crystal	space group	system	theory	remark	result
ferroelectric orthorhombic HfO2	-	Al atom occupying a Hf lattice site adjacent to the O vacancy (AlHf–VO), global-minimum configuration found for each charge state	DD-r²SCAN	its two charges lie on unlike sites or axes; not checked against measurements	(+1/0) donor level above the valence band 4.45 eV; pressure dependence of the (+1/0) level above EV, d(ET − EV)/dP -40 meV/GPa; shift per unit pressure of the (+1/0) trap depth measured from the conduction band edge, EC − ET 52 meV/GPa
reaction Ni(Me-amd)* → Ni(CH3NC(CH3)NCH2)* + H* on Ni/Si-terminated NiSi(111)	-	Me-amd: N,N'-dimethylacetamidinate	harmonic transition-state theory on optB88-vdW//rev-vdW-DF2	the same calculation in rev-vdW-DF2 missed its lab check on barriers; the barrier may be too low, as DFT didn't follow the whole path	log10 kf(200 °C) in s⁻¹ -0.8; log10 kf(300 °C) in s⁻¹ 1.6; log10 kf(400 °C) in s⁻¹ 3.3; log10 of the reverse rate coefficient in s⁻¹ per surface site at 300 °C, for unit coverages of the reacting species -2.4
Cu(100) surface carrying 3.9 adsorbed bromine atoms per nm², with no termination before adsorption	-	reaction HBr(g) → Br(surface) + 1/2 H2(g), 1.01 nm² surface cell	RPBE//r²SCAN+rVV10	r2SCAN+rVV10 missed its lab check	ΔEr averaged over coverage from 0 to this value -1.07 eV
gaseous GeH2(AsH3)	-	-	PBE0-D3(BJ)	-	permanent dipole moment 3.13 D; E_HOMO -6.26 eV; calculated E_LUMO − E_HOMO 5.08 eV; zero point energy 98.8 kJ mol⁻¹; standard molar entropy at 298 K 315 J/(mol K); ω of the strongest IR band (harmonic) 1883 cm^-1
first transition structure in the reaction where HCl cleaves the Si–N bond of SiF3–N(SiH3)2 (a molecular model of silicon nitride) in water	-	3 further explicit waters, etchant at 1 mol/L, its parts already together, associative path; at this point: Si-O forms	B3LYP-D4/C-PCM	-	d(Si–N) for the bond to the leaving group 1.697 Å; abs(ν_imag) 87 cm^-1; length of the forming Si–O bond 2.199 Å; ∠(incoming group···central atom–leaving group) 90 degrees
bixbyite In2O3	-	H interstitial defect (H(i)), in the most stable geometry along its diffusion pathway	DFT-HSE06	not checked against measurements	relaxation volume for q = +1, EF at the VBM 3.6 Å³; trace of the relaxation volume tensor for q = +1, EF at the CBM 9.6 Å³
wurtzite GaN	-	W interstitial defect (W(i)), in the most stable geometry along its diffusion pathway	DFT-HSE06	a rival form or path lies close; not checked against measurements	relaxation volume for q = +2, EF at the VBM 23.0 Å³; trace of the relaxation volume tensor for q = +2, EF at the CBM 35.2 Å³
BN	F-43m	C on N's site, in its lowest form at each charge	DFT-r2SCAN	not checked against measurements	Ω_rel at q = 0 2.1 Å³; formation energy sensitivity to equibiaxial tensile strain in the (001) plane for the defect with charge 0, ∂E_form/∂ε -81 meV/%; lowest slope of formation energy vs. tensile strain among defect orientations, uniaxial stress along [110], charge 0 -54 meV/%; dE_f/dε for uniaxial stress ∥ [110] (ε > 0 in tension, q = 0, max. over orientations) -28 meV/%
ruthenium incorporated at one Si lattice site 2.7 Å beneath the IrSi(011) surface (Si-terminated)	-	crystal axes b, a, c in order of increasing length	BEEF-vdW on rescaled rev-vdW-DF2 geometries	the same calculation in rev-vdW-DF2 missed its lab check on pure metals; a whole plane shifted sideways, so it may depend on the slab's size; reference state: a whole plane shifted sideways, so it may depend on the slab's size	segregation energy relative to the equivalent site 4.5 Å below the surface (negative if this site is favored) 0.26 eV
gas-phase EI fragmentation of SnH2(NH2) giving [SnH2]⁺ (a loose complex of fragments) + NH2 + 2e⁻	-	-	r²SCAN-D4//ωB97X-D3(BJ)	not checked against measurements	thermodynamic threshold (T = 0 K) 9.96 eV
cobalt silicide CoSi2	Fm-3m	Ta in solid solution, chemical-potential range limited by precipitation of the pure elements or by vacancies forming spontaneously, without other compounds as competing phases	DFT-r2SCAN	not checked against measurements	equilibrium interstitial diffusion activation energy Q in the Co-rich limit, measured from its lowest-energy site 3.33 eV; equilibrium interstitial diffusion activation energy Q in the Si-rich limit, measured from its lowest-energy site 3.06 eV
W(C2H5)F4 adsorbed on W(110)	-	-	rev-vdW-DF2	some starts fell apart, so it may be short-lived	shortest adsorbate-surface W-W bond length 2.67 Å; closest C(ads)–W(surf) contact 2.43 Å; closest H(ads)–W(surf) contact 1.95 Å; closest F(ads)–W(surf) contact 2.09 Å; length of the W–C bond in the adsorbed state 2.16 Å; length of the C–H bond in the adsorbed state 1.18 Å
bimolecular oxidative-addition reaction between Pt(CH3)2(CO)2(g) and SiH4(g) producing PtH(SiH3)(CH3)2(CO)2(g)	-	-	transition-state theory with Eckart tunneling on CCSD(T)//ωB97X-D3(BJ)	the same calculation in ωB97M-V missed its lab check on rates; may be far slower at low pressure; its basis overbinds saddles with such heavy atoms, so the barrier is probably too low	log10 of the high-pressure-limit rate constant (cm³ molecule⁻¹ s⁻¹) at 100 °C -25.7; log10 of the high-pressure-limit rate constant (cm³ molecule⁻¹ s⁻¹) at 200 °C -23.1; log10 of the high-pressure-limit rate constant (cm³ molecule⁻¹ s⁻¹) at 300 °C -21.4; log10 of the high-pressure-limit rate constant (cm³ molecule⁻¹ s⁻¹) at 400 °C -20.2
aqueous cleavage of the Si-Ge bond of SiH-Ge at a corner of a ten-atom cage cut from silicon and capped with H, as on a (111) face, with Si elsewhere (a cluster model of SiGe) by OH⁻	-	3 extra explicit H2O, [etchant] = 1 M, direct route, no adduct	ωB97M-V/SMD//B3LYP-D4	this method missed its lab check; the change with temperature is unreliable; ωB97M-V's barriers for Ge and SiGe are far above those from measured etch rates	activation free energy at 80 °C (largest rise from the reactants or any earlier minimum) 62.9 kJ mol⁻¹; log₁₀(k_TST/s⁻¹) per bond (80 °C, [etchant] = 1 M) 3.6
InEt3 adsorbed on bare wurtzite ZnO(10-10)	-	coverage 0.75 per nm², reacted: split into InC4H10 (on O) and C2H5 (on Zn), 1 In-C bond opened	RPBE-D3//r²SCAN+rVV10	not checked against measurements; other products may be lower	adsorption energy of the reacted state relative to the gas-phase molecule (negative if exothermic) -2.38 eV
a-InGaZnO4 (low density, 5.24 g/cc)	-	O atom (bonded to 2 In and 2 Zn at 1.92 to 2.23 Å), quenched, defect-free, sample ID 5	LAK on r²SCAN geometries	such values missed their lab check; a learned potential made the glass	¹⁷O quadrupolar coupling constant C_Q 1.59 MHz
α-Ge	-	substitutional Nb dopant (NbGe)	DFT-HSE06	an unsure finite-size correction; a charge may not be stable; this method missed its lab check on levels	E_ZPL (hole capture, initial charge -1) 0.45 eV
single gas-phase pair of neutral Al and Ca atoms	-	lowest potential curve found, separated-atom asymptote set to zero	scalar-relativistic CCSD(T)	not checked against measurements	V(r = 0.15 Å) 9324.6 eV; V(r = 0.2 Å) 5358.9 eV; V(r = 0.25 Å) 3369.4 eV; V(r = 0.3 Å) 2291.6 eV; V(r = 0.4 Å) 1185.6 eV; V(r = 0.45 Å) 856.0 eV
zinc-blende SiGe	-	P atom occupying a Ge lattice site (PGe), an ordered alloy, charge +1, atom: Si with 1 P at 2.36 Å and 3 Ge at 2.42 Å, 2.4 Å from the defect	PBEsol ΔSCF on r²SCAN geometries	such values missed their lab check; one k-point can split like atoms by about 0.3 eV; the frozen core may make Si's shifts 10 to 20% too large; less sure, as charge may have moved towards the hole	ΔBE(Si 2p) vs. defect-free bulk 0.72 eV
gaseous TeF4	-	name: tellurium tetrafluoride	B2GP-PLYP-D3(BJ)//ωB97X-D3(BJ)	not checked against measurements	ionisation energy (vertical) 12.85 eV; adiabatic ionization energy 12.25 eV; electron affinity (vertical) 0.81 eV; first VDE of the corresponding monoanion 4.17 eV
the gas-phase dissociative electron attachment e⁻ + SiH(vinyl) → Si(vinyl)⁻ + H	-	-	PBE0-D3(BJ)//ωB97X-D3(BJ)	not checked against measurements	thermodynamic threshold (T = 0 K) 1.85 eV
gas-phase EI fragmentation pathway IrO2(OH)2 + e⁻ → [IrO2(OH)]⁺ + OH + 2e⁻	-	-	ωB97M-V//ωB97X-D3(BJ)	not checked against measurements	thermodynamic threshold (T = 0 K) 11.96 eV
fragmentation of a free SrBr molecule into Sr⁺ + Br⁻ by inelastic electron scattering	-	-	r²SCAN-D4//ωB97X-D3(BJ)	not checked against measurements	thermodynamic threshold (T = 0 K) 6.13 eV
[In(C3H3O4)(H2O)5]²⁺(aq)	-	octahedral, singlet, ligand bound by 1 carboxyl O, protonated at carboxyl O; ligand, in any protonation state: malonate	B3LYP-D4/C-PCM with no outer waters	-	length of the bond between In and the carboxyl O of the ligand 2.136 Å; shortest In–O(water) distance 2.203 Å; longest In–OH2 bond length 2.216 Å